Calculated properties

crystal	symmetry	system	method	remark	vacuum work function [eV]
Te2Se	P63mc	atomically thin sheet, 4 layers	HISS+SOC	doubtful	6.22
MoPd2	Cmcm	(100) surface, 4.1 Å film	HSE	-	5.27
Ca2Pd3Sb	P63/mmc	(10-10) surface, 14.5 Å film	r2SCAN+SOC	-	2.94
La3Bi2Se	-	thin film exposing the (10-10) face, about 12 Å thick (on the ordered crystal's own axes)	r²SCAN	-	3.11